Computed values

compound, symmetry, system, functional, remark, result
aqueous species Ce(H3SiO4)2(H2O)6²⁺, -, "dodecahedral, singlet, ligand bound by 2 O, protonated at O ×6; ligand, in any protonation state: silicate", B3LYP-D4/C-PCM with 12 explicit outer waters, -, average Ce–O bond distance to the ligand 2.131 angstrom; mean Ce–O(water) bond distance 2.546 angstrom; no. of H-bonds donated to outer H₂O 11; number of H-bonds accepted by the solute from the outer waters 5
the reaction 1/2 [Cu(Me-amd)]2(g) + 7/6 [AlI3]2(g) + 7/2 H2(g) → CuAl2(s) + 1/3 AlH2(Me-amd)(g) + 2/3 CH3CHNCH3(g) + 2/3 HCN(g) + 7 HI(g), -, "Me-amd: N,N'-dimethylacetamidinate", r²SCAN+rVV10//rev-vdW-DF2, "this method missed its lab check, putting depositions too far uphill", "reaction energy (electronic) 8.03 eV; thermodynamic driving force as ΔG of reaction at 200 °C, each gas at 1 bar 4.93 eV; thermodynamic driving force as ΔG of reaction at 300 °C, each gas at 1 bar 4.37 eV; thermodynamic driving force as ΔG of reaction at 400 °C, each gas at 1 bar 3.82 eV"
α-quartz SiO2, "P3221, #154", "pair made of Si-site Zr and Si-site Hf (Zr_Si–Hf_Si), energetically preferred configuration in each charge state", DD-r²SCAN, the supercell may bias an open shell's anisotropy; depends on the cell's size; not checked against measurements, "P_min (q = +1, E_F at VBM), lowest principal value of the elastic dipole tensor P_ij (P > 0 for expansion) -5.0 eV; middle of the three eigenvalues of the elastic dipole P, charge state q = +1, Fermi level pinned at the VBM, P > 0 for expansion 3.4 eV; P_1 in the +1 charge state for E_F = E_v (elastic dipole principal values ordered P_1 ≥ P_2 ≥ P_3, positive for dilatation of the crystal) 14.7 eV"
pristine (10-10) surface of wurtzite ZnO, -, "ordered monolayer of the phosphonic acid C2H7O3P (R-PO(OH)2 → RPO3H* + H*, R = ethyl, H* on a surface anion)", r²SCAN+rVV10 on rev-vdW-DF2 geometries, "not checked against measurements; a small difference, which magnifies errors; at one density or more, a proton has passed between the heads, so the equation gives their average form", differential reaction energy per molecule from 2.98 to 3.98 molecules/nm² (negative = favorable) -1.9 eV
ZrHfO4, "Cmmm, #65", Ag interstitial defect (Ag_i), HSE06, a lower state may be missing; the carriers may be the host's own; this method missed its lab check on levels, "zero-phonon line (ZPL) for electron capture at q = +2 3.85 eV; lattice relaxation energy for electron capture by the +2 charge state 1.24 eV; mean phonon energy E_ph for capture of an electron by the +2 charge state 63 meV; classical barrier height E_b for radiationless electron capture at defect charge +2 1.38 eV; free-to-bound emission peak (radiative electron capture, initial q = +2) 2.61 eV; free-to-bound emission linewidth at 300 K (electron capture in charge state +2) 0.72 eV"
inward diffusion of H at the Ni-terminated δ-Ni2Si(100) surface, -, "b < a < c setting, least strongly bound atom of a 9.6 nm⁻² H adlayer (5/cell), the rest staying adsorbed, lowest-energy surface site → lowest-energy site ≤ 2.15 Å deep", RPBE on rescaled rev-vdW-DF2 geometries, "not checked against measurements; metastable, as a structure with two adatoms bonded lies lower", overall barrier height excluding zero-point energy 1.18 eV
TiZrPb2O6, "R3m, #160", Au interstitial defect (Au_i), DD-RSH-CAM, a lower state may be missing; a further charge may be stable; this method missed its lab check, maximum stable charge state 5 e; lowest stable charge state -1 e
single quintuple layer of Ga2Se2Te in the α-In2Se3 type with Se-Ga-Te-Ga-Se atomic sheets from the bottom, -, relaxed from a polar starting structure with the fourfold-coordinated metal at the bottom and the sixfold-coordinated one on top, LDA, "not checked against measurements; rough, as the gap is nearly or fully closed; the polar form is unstable; another form is lower than the polar one; a negative gap means that bands overlap", computed energy band gap -0.23 eV
amorphous Ga-Zn-O with Ga:Zn = 2:1, -, "O atom (bonded to 2 Ga and 1 Zn; 2.73 Å from the defect) at interstitial H (charge +1; as a hydroxyl; nearest metals Zn at 2.3 Å, Ga at 2.4 Å, Zn at 2.8 Å, Ga at 3.0 Å and Ga at 3.1 Å)", r2SCAN, "not checked against measurements; a learned potential made the glass; without the cell's charged background, about 0.2 eV higher per unit of positive charge; with the core hole its sign may differ", "initial-state O 1s core-level shift (CLS) from the mean O binding energy in the defect-free film 0.09 eV; O 1s BE shift (initial state only, same atom, defective minus pristine) 0.09 eV"
Ti, "P63/mmc, #194", "Cl interstitial defect (Cl_i), lowest-energy site, Cl coordinated by 6 Ti, Cl from HCl with H2 released", RPBE on rescaled r²SCAN geometries, not checked against measurements, dissolution energy neglecting zero-point vibrations 0.90 eV; solution energy including r2SCAN zero-point energy 0.92 eV
AlMo3, "Pm-3n, #223", "Mo-site Ru (Ru_Mo), rich limits from the elemental reference phases or the onset of spontaneous vacancy formation, neglecting secondary compound phases", optB86b-vdW on r²SCAN geometries, not checked against measurements, "solution energy of Ru under Mo-rich conditions, relative to bulk Ru 0.16 eV; solution energy of Ru under Al-rich conditions, relative to bulk Ru -0.14 eV"
intermediate in the aqueous oxidation of the Ge-Ge bond of Ge(GeH3)2(OH)-GeH3 (a cluster model of germanium) by peracetic acid with HF, -, "3 further explicit waters, etchant at 1 mol/L, its parts already together, multistep oxidation; at this point: adduct", ωB97M-V/SMD//B3LYP-D4, -, Wiberg index of the scissile Ge–Ge bond to the leaving group 0.96; net atomic charge of the germanium centre from intrinsic atomic orbitals 0.38 e; IAO-derived partial atomic charge on the Ge being displaced 0.30 e
AlH3(N(CH3)3)(a) → AlH2(N(CH3)3)(a) + H(a) over Mo (110) at an Al precoverage of 14.3 per nm², -, cell cross-section 1.12 nm^2, rev-vdW-DF2, -, "Al-H bond length in the transition state (breaking bond) 2.64 angstrom; abs(ν_imag) at the TS, rigid slab 78 cm^-1; zero-point energy correction to the forward activation energy -0.06 eV"
W, "Im-3m, #229", "silver impurity atom on the (110) facet, substitutional Ag on a step-edge W site of unreconstructed vicinal (5 4 -1), 11.6 Å wide terraces, one Ag every 8.2 Å along the [1-11] step direction", PBEsol, converged only to about 0.04 eV, ΔΦ relative to the clean surface -0.03 eV
monoclinic ZrO2, -, "pair made of a H interstitial defect and Zr-site Al (H_i–Al_Zr), charge -1, spin 1/2, about C1 symmetry, nucleus: H with 1 O at 0.97 Å, part of the defect, 2.6 Å from the atom with the most spin", DD-PBE0 on HSE06 geometries, this charge is never the stable one, isotropic hyperfine constant a of the ¹H nucleus 2.83 MHz; electron–nuclear dipolar coupling A_dip of ¹H (A∥ = A_iso + 2A_dip) 2.16 MHz; spin density integrated over the atom's Voronoi cell 0.009 electrons
"AlN(10-10), with one F on each top Al and one H on each top N", -, "Hf atom (bonded to 4 N, and to 2 F of the surface) of intact adsorbed Hf(NMe2)4, surface coverage 1.08 nm⁻²", r²SCAN+rVV10, -, shortest Hf–N bond length 2.03 angstrom; max. Hf-N bond distance 2.27 angstrom; shortest Hf–F bond length to the surface 2.29 angstrom; d_max(Hf–F_surf) 2.43 angstrom; height above the topmost non-hydrogen atom of the adsorbate-free surface 1.8 angstrom
anatase TiO2, "I41/amd, #141", "Ti-site Co (Co_Ti), charge -1, spin 2, about Cs symmetry, nucleus: O with 1 Co at 1.88 Å and 2 Ti at 1.92 to 1.97 Å, 1.88 Å from the atom with the most spin", HSE06, -, p-projected spin magnetization within the atom's PAW sphere 0.142 electrons
dissociation of adsorbed Al(CH3)3 into adsorbed Al(CH3)2 and CH3 on the Al/Co-terminated CoAl(110) surface bearing 3.3 PF3 per nm², -, cell cross-section 0.91 nm^2, harmonic transition-state theory on r²SCAN+rVV10//rev-vdW-DF2, "the same calculation in rev-vdW-DF2 missed its lab check on clean surfaces' barriers; the energy of spin polarization is rev-vdW-DF2's; no saddle, as the path falls straight to the products; the slab's lower magnetic state isn't used; DFT didn't follow the whole path", "log₁₀ of the reaction probability per gas-surface collision at 300 °C, without blocking by the layer -0.1"
H2O2* dissociation to 2 OH* on Ir(111) pre-covered with 9.7 O atoms/nm², -, cell cross-section 1.03 nm^2, r²SCAN+rVV10//rev-vdW-DF2, "the same calculation in rev-vdW-DF2 missed its lab check on clean surfaces' barriers; a structure isn't fully relaxed; the layer rearranges into a higher form than its reference, and a lower one may exist; the search may have missed a lower arrangement of the layer; any barrier to entering the layer is left out", E_TS − E(gas-phase reactant) -0.35 eV
gas-phase Ta(CH3)3Cl2 + OH → Ta(CH2)(CH3)2Cl2 + H2O abstraction transition state, -, doublet PES, ωB97X-D3(BJ), -, C-H distance (breaking bond) 1.36 angstrom; MBO of the breaking C–H bond 0.48; d(O–H) of the forming bond 1.26 angstrom; Mayer bond order of the incipient O···H bond 0.43
4H-SiC, -, "pair made of Si-site Mg and Si-site Al (Mg_Si–Al_Si), S = 1 defect in 4H, Q = -1, occupying Si_h and Si_k, ~Cs symmetry", HSE06, -, net spin magnetization summed over all Al sites 0.01 electrons; net spin magnetization summed over all C sites 1.83 electrons; net spin magnetization summed over all Mg sites 0.11 electrons; net spin magnetization summed over all Si sites 0.05 electrons
CoSi2, Fm-3m, "Be migration by the vacancy mechanism, on Si's site, paired with a vacancy of Si", optB86b-vdW on r²SCAN geometries, the same calculation in r2SCAN missed its lab check; an upper bound, activation energy of diffusion at a fixed vacancy concentration 1.45 eV
clean In0.5Ga0.5As(110), -, "O atom (in OH; bonded to H, and to As of the surface; donating an H bond to O) of reacted H2O2 (split into OH (on As) and OH (on Ga)), surface coverage 0.69 nm⁻²", r²SCAN on r²SCAN+rVV10 geometries, the alloy is an ordered stand-in; other products may be lower, "O Bader charge (ground state) -1.21 e; final-state Bader charge of O, including the core-hole charge -0.76 e; number of electrons gained by the adsorbate on core-hole formation from Bader analysis, which overestimates the charge transfer 0.45"
complex of one oxygen vacancy and 2 hydrogen atoms near the interface of orthorhombic-phase HfO2(100) on amorphous SiO2, -, "orthorhombic HfO2 side, distance to interface 1 = 0.7 Å", TASK, one site in one model; the passivant doesn't stay bonded at the defect; its depth differs with its charge; the same calculation in HSE06 missed its lab check, (+4/+2) charge transition level above the VBM of orthorhombic HfO2 1.83 eV
V_N–H pair near the Si3N4/GaN heterointerface on the polar faces, -, "interface 1, GaN (0001) (Ga face)/amorphous Si3N4, d = 1.5 Å into the Si3N4", HSE06, one site in one model; the passivant doesn't stay bonded at the defect; the defect moves or rebonds away from this site; this method missed its lab check, "Fermi contact coupling of 69Ga at the atom carrying the most spin, charge state +1 1945.4 MHz"
p(2×2)-O on Ru(0001) at a quarter monolayer in hcp hollows, -, "band of the Ru-O stretch of O bonded to three Ru and Ti (the higher in wavenumber of 2 such; one mode per cell) at the reacting site after the step Ti(NMe2)4 → Ti(NMe2)3* + NMe2*, supercell cross-section 1.0 nm²", r²SCAN+rVV10, such values missed their lab check in r2SCAN+rVV10; the product may have lower forms, harmonic frequency 478 cm^-1; ω_harm (D in place of H) 475 cm^-1
Si(111) with one H bonded to every outermost Si atom, -, "etch step Cl2(g) → Cl (on a further Si) + Cl (on a further Si), with the surface's Si-Si and Si-Si parted, and Si-H formed (the first reaction of Cl2 near the Si-Si back bond of (*Si)2SiCl2; once the site has reacted with 1 HCl), 1.15 nm^2 surface supercell", transition-state theory on HSE06-D3(BJ)//r²SCAN+rVV10, r2SCAN+rVV10 missed its lab check on barriers; another bond may react more easily; its electronic state is in doubt, "log10 of the rate in s⁻¹ at which a free site reacts over the barrier with the gas at 1 Torr, 25 °C -8.4; log10 of the rate in s⁻¹ at which a free site reacts over the barrier with the gas at 1 Torr, 250 °C -3.4; log10 of the rate in s⁻¹ at which a free site reacts over the barrier with the gas at 1 Torr, 600 °C -0.5; log10 k (k in s⁻¹) at 25 °C, starting from the adsorbed state -2.6; log10 k (k in s⁻¹) at 250 °C, starting from the adsorbed state 4.0; log10 k (k in s⁻¹) at 600 °C, starting from the adsorbed state 7.6"
amorphous In-Ga-Zn-O (In:Ga:Zn = 1:2:1), -, "O atom (neighbours In at 2.10 Å (which has 5 O), In at 2.14 Å (6 O), In at 2.19 Å (6 O), In at 2.23 Å (6 O)), defect-free, melt-quenched sample 5, broadened by 1 eV, energy scale aligned to the experimental peak of ZnO", LAK with a full core hole on r²SCAN geometries, not checked against measurements; a learned potential made the glass, oxygen K-edge photoabsorption cross section at peak 1 of 3 1.30 Mb; O K-edge XAS intensity at the top of peak 2 of 3 (as a cross section) 0.55 Mb; absolute height of the 3rd of 3 oxygen K-edge absorption peaks 0.77 Mb
gaseous WO2(OH)(OtBu), -, name: (tert-butoxo)(hydroxo)dioxotungsten, G0W0@ωB97X-D3(BJ)//ωB97X-D3(BJ), not checked against measurements, "binding energy of occupied level 13, counted from the highest, with levels of like energy grouped 16.1 eV; binding energy of occupied level 14, counted from the highest, with levels of like energy grouped 16.8 eV; binding energy of occupied level 15, counted from the highest, with levels of like energy grouped 18.0 eV; binding energy of occupied level 16, counted from the highest, with levels of like energy grouped 19.2 eV; binding energy of occupied level 17, counted from the highest, with levels of like energy grouped 23.0 eV; binding energy of occupied level 18, counted from the highest, with levels of like energy grouped 25.5 eV"
NbSi2, P6222, "Au migration by the vacancy mechanism, on Nb's site, paired with a vacancy of Nb", r2SCAN, -, net Bader charge of the Au atom in the transition state -0.94 e; Au magnetic moment at the saddle point 0 Bohr magnetons; saddle-point relaxation volume 6.3 Å^3; closest Au-Si contact in the saddle-point configuration 2.47 angstrom; closest Au-Nb contact in the saddle-point configuration 3.05 angstrom
amorphous Ga-Zn-O with Ga:Zn = 1:5, -, "O atom (bonded to 4 Zn at 1.90 to 2.10 Å), undefected host, quenched structure no. 4", HSE06 on r²SCAN geometries, such values missed their lab check; a learned potential made the glass, ¹⁷O QCC (C_Q) 2.70 MHz
the aqueous cleavage of the Ti-N bond of Ti(OH)3-NH2 (a cluster model of the oxidised surface of a nitride of Ti) by HCl, -, "3 further explicit waters, etchant at 1 mol/L, its parts already together, a path on which the metal first binds the new group", PBE0-D3(BJ)/SMD//B3LYP-D4, "this method missed its lab check; the change with temperature is unreliable; the metal has fewer neighbors than in many solids, so may react far more easily than its film; the metal may hold too few waters; ωB97M-V's barriers on metals are below measured ones", log10 of the per-bond transition state theory rate in s⁻¹ at 80 °C with 1 M preformed etchant complex 6.8